We ran r2SCAN with HSE06's shift on amorphous Si5Se62S33 (remark: a learned potential made the glass; this method failed a lab check: Tauc gap, between like materials) and found that its calculated Tauc bandgap E$_{g}$ is 1.72 eV.

When non-crystalline lanthanum silicon hafnium oxide (Si/(La+Si+Hf) = 0.17, Hf/(La+Si+Hf) = 0.1) is calculated with r2SCAN+rVV10 (remark: a learned potential made the glass), the mass per unit volume is 6.003 g/cm³, the Young's modulus is 85.4 GPa, the average coordination number of the cations is 6.19, the mean nearest-neighbour bond distance is 2.348 Å and the energy of formation from the elements is -3.63 eV per atom.

We ran r2SCAN+rVV10 on non-crystalline hafnium titanium oxide (Hf$_{0.51}$Ti$_{0.49}$O$_{2}$) (remark: a learned potential made the glass) and found that its mass per unit volume is 6.911 g/cm³, its Young's modulus is 122 GPa, its average coordination number of the cations is 6.08, its mean nearest-neighbour bond distance is 2.031 Å and its energy of formation from the elements is -3.51 eV per atom.

We ran r2SCAN with HSE06's shift on amorphous Ge8Se52Te40 (remark: a learned potential made the glass) and found that its real part of the refractive index at 1550 nm is 3.554.

When non-crystalline GeSbTe (atomic ratio Ge:Sb:Te = 50:20:30) is calculated with r2SCAN+rVV10 (remark: a learned potential made the glass), the mass per unit volume is 5.566 g/cm³, the Young's modulus is 36.6 GPa, the average CN is 3.27 and the energy of formation from the elements is 0.109 eV per atom.

When non-crystalline Ge–Te–Se (25 at.% Ge, 29 at.% Te and 46 at.% Se) is calculated with r2SCAN+rVV10 (remark: a learned potential made the glass), the mass per unit volume is 4.700 g/cm³, the Young's modulus is 17.5 GPa, the average CN is 2.53, the mean nearest-neighbour bond distance is 2.486 Å and the energy of formation from the elements is -0.0993 eV per atom.

We ran r2SCAN with HSE06's shift on non-crystalline AsTeSe (atomic ratio As:Te:Se = 30:50:20) (remark: a learned potential made the glass; this method failed a lab check: Tauc gap, between like materials) and found that its calculated Tauc bandgap E$_{g}$ is 0.813 eV.

We ran r2SCAN with HSE06's shift on amorphous La44Hf25Pb20Si11 oxide (remark: a learned potential made the glass) and found that its calculated Tauc bandgap E$_{g}$ is 3.62 eV and its real part of the refractive index at 633 nm is 2.087.

We ran r2SCAN+rVV10 on amorphous Zr90La10 oxynitride with 50% N (remark: a learned potential made the glass) and found that its mass per unit volume is 5.671 g/cm³, its Young's modulus is 138 GPa, its average coordination number of the cations is 5.92, its mean nearest-neighbour bond distance is 2.203 Å and its energy of formation from the elements is -2.63 eV per atom.

When a-Fe–Co–Ta–B (60 at.% Fe, 20 at.% Co, 8 at.% Ta and 12 at.% B) is calculated with DFT (r2SCAN) (remark: a learned potential made the glass), the mass per unit volume is 8.856 g/cm³, the average CN is 12.3, the mean nearest-neighbour bond distance is 2.540 Å and the energy of formation from the elements is 0.0624 eV per atom.

When amorphous As22Sb5Se73 is calculated with r2SCAN with HSE06's shift (remark: a learned potential made the glass; this method failed a lab check: Tauc gap, between like materials), the calculated Tauc bandgap E$_{g}$ is 1.50 eV.

We ran r2SCAN+rVV10 on non-crystalline silicon sodium boron oxide (Na/(Si+Na+B) = 0.3, B/(Si+Na+B) = 0.05) (remark: a learned potential made the glass) and found that its mass per unit volume is 2.397 g/cm³, its Young's modulus is 59.7 GPa, its average coordination number of the cations is 4.40, its mean nearest-neighbour bond distance is 1.913 Å and its energy of formation from the elements is -2.81 eV per atom.

When non-crystalline As–Se (31 at.% As and 69 at.% Se) is calculated with r2SCAN+rVV10 (remark: a learned potential made the glass), the mass per unit volume is 4.392 g/cm³, the Young's modulus is 14.9 GPa, the average CN is 2.32, the mean nearest-neighbour bond distance is 2.414 Å and the energy of formation from the elements is -0.00563 eV per atom.

When non-crystalline SiBCN (atomic ratio Si:B:C:N = 17:35:30:18, density 3.053 g/cm³) is calculated with DFT (r2SCAN) (remark: a learned potential made the glass), the static k value is 13.2.

When non-crystalline Sb–Se (5 at.% Sb and 95 at.% Se) is calculated with r2SCAN with HSE06's shift (remark: a learned potential made the glass; this method failed a lab check: Tauc gap, between like materials), the calculated Tauc bandgap E$_{g}$ is 1.45 eV.

When non-crystalline aluminum silicon oxide (Si/(Al+Si) = 0.44) is calculated with DFT (r2SCAN) (remark: a learned potential made the glass), the form. energy is -2.999 eV per atom.